{"formula": "low-density a-InGaZnO4 (ρ = 4.75 g/cm³)", "case": "O atom (bonded to 1 In and 2 Ga at 1.83 to 2.27 Å), defect-free, quenched sample 3", "xc": "r2SCAN with semicore states", "remark": "such values missed their lab check; a learned potential made the glass", "quadrupole coupling C_Q of ¹⁷O [MHz]": 5.01}